DFT results

Compound & Symmetry & Method & Remark & net spin moment [μ_B/atom] \\
\hline
trigonal MgNb3Mn3Be5 & P3m1 & r2SCAN & the magnetic order is undecided & 0.11 \\
tetragonal Zn2SnSe4 & I-42m & HSE06 & - & 0.00 \\
orthorhombic NaSrSb & Pnma & r2SCAN+rVV10 & - & 0.00 \\
orthorhombic Cd4BeO5 & Cmc21 & r2SCAN & - & 0.00 \\
monoclinic Co2Sn5 & C2/c & r2SCAN & - & 0.00 \\
trigonal Zr2SnS6 & P-31m & r2SCAN+rVV10 & - & 0.00 \\
MgZnTe2 & I-42d & HSE06 & - & 0.00 \\
triclinic MoSn3As6 & P-1 & r2SCAN+rVV10 & - & 0.00 \\
monoclinic K3Nd2Sb3 & C2/m & r2SCAN+rVV10 & 4f moments left out & 0.00 \\
ZnAl2S4 & Cc & r2SCAN & - & 0.00 \\
trigonal K3CaY3Te7 & P3m1 & r2SCAN & - & 0.00 \\
orthorhombic Co3SnSi & Amm2 & r2SCAN & the magnetic order is undecided & 0.86 \\
monoclinic InTaS4 & P21/c & r2SCAN+rVV10 & - & 0.00 \\
BiPa2S6 & P-3 & r2SCAN+rVV10 & - & 0.00 \\
tetragonal MnCrN2 & P4/mmm & r2SCAN & - & 0.00 \\
orthorhombic Ag2InSbO6 & Fmmm & r2SCAN+rVV10 & - & 0.00 \\
LaYB8 & P42/mnm & r2SCAN & - & 0.00 \\
orthorhombic Sc2Ge5 & Imma & r2SCAN & - & 0.00 \\
hexagonal Co4SbTe3 & P63/mmc & r2SCAN & - & 0.66 \\
monoclinic Mo4C & P21/c & r2SCAN & - & 0.00 \\
orthorhombic HfPtGe & Pnma & vdW-DF-cx & - & 0.00 \\
Co2Pd2GaAs & Amm2 & r2SCAN & - & 0.00 \\
hexagonal tantalum diboride & - & r2SCAN & - & 0.00 \\
K2Ba2GaGe2 & Pm & r2SCAN & - & 0.00 \\